r²SCAN ΔSCF on r²SCAN+rVV10 geometries run on fluorinated monoclinic HfO2(-111) surface (18.3 F/nm²), surface F atom (bonded to Hf; 0.5 Å below the adsorbate-free surface's top heavy atom) beside intact adsorbed hexafluoroacetylacetone (enol), coverage 0.76 per nm² (remark: its lab check passed, but had no case like this; the surface is metastable, as it has a lower form; a bond of the surface opens) finished: E_B(F 1s) (adsorbate-free surface E_vac = 0, calibrated to one experimental line) = 691.20 eV
RPBE run on single Co adatom on the Mo(100) surface (remark: the same calculation in r2SCAN+rVV10 missed its lab check on metal adatoms; the program warned about an electronic state; functionals disagree on its spin) finished: energy of adsorption from the free atom (negative for stable adsorption) = -4.160 eV
HISS run on Si, Au_{Si}, net spin 1 μB at charge 0 and 0 μB at charge -1 (remark: the spin is unsure; this method missed its lab check) finished: (0/1−) level relative to the valence band maximum = 0.77 eV, (0/1−) level's depth below the conduction band minimum = 0.65 eV [experiment: Si (Fd-3m): defect level above the valence band 0.62 eV (for Au, acceptor), defect level below the conduction band 0.53 eV (single crystal, for Au, acceptor, -/0, DLTS)]
DD-r²SCAN run on rutile GeO2 (P42/mnm), F on O's site next to a vacancy of O, in its lowest form at each charge (remark: the supercell may bias an open shell's anisotropy; not checked against measurements) finished: lowest principal value of the force dipole tensor at defect charge q = 0 (positive when it dilates the crystal) = 6.9 eV, intermediate eigenvalue of the elastic dipole tensor in charge state 0 (positive for lattice expansion) = 15.3 eV, largest principal value of the elastic dipole tensor in charge state 0 (positive for lattice expansion) = 16.7 eV
PBEsol + Landauer transport run on F segregated to the Σ11 (113)[1-10] symmetric tilt GB in face-centred cubic Ir, substituting for Ir, 1.17 solute atoms per nm² (remark: the same calculation in r2SCAN missed its lab check on pure metals' clean boundaries) finished: increase in resistance-area product over the clean boundary = 0.078 fΩ m², specific resistance (resistance × area) = 0.359 fΩ m², mean electron reflection probability = 42.4 %, Landauer conductance per unit cross-sectional area = 1.181 ×10¹⁵ S/m²
rev-vdW-DF2//r²SCAN+rVV10 run on amorphous Al2O3 with 7.2 OH per nm², reaction [C6H5S]* + Mo(CO)6 → [C6H5S]Mo(CO)5* + CO at a full inhibitor layer of benzenethiol (bound by PhSH + OH* → C6H5S* + H2O; 2.7 per nm²), 1.11 nm² cell (remark: not checked against measurements; from a constrained structure, not a true saddle; one patch of a glass that a learned potential made; the slab has a lower form) finished: E_TS relative to the separated reactants = 0.57 eV, ΔE‡ (from the adsorbed state) = 1.32 eV
ωB97M-V//ωB97X-D3(BJ) run on complex of AlH2(CH3) with SiHCl2CH3 formed when AlH(CH3)2 and SiH2Cl2 exchange ligands in the gas phase, singlet (remark: not checked against measurements) finished: enthalpy relative to the separated reactants at 298 K = -49.5 kJ mol⁻¹
ωB97M-V//ωB97X-D3(BJ) run on gaseous WCl5(AsH3), name: (arsine)pentachlorotungsten (remark: not checked against measurements) finished: electron affinity at the fixed neutral geometry = 3.24 eV, adiabatic electron affinity (AEA) = 3.53 eV